Au4CuHg3Pt4 (P3m1)
functional: r²SCAN
rigidity modulus: 22 GPa
Young's modulus of elasticity: 63 GPa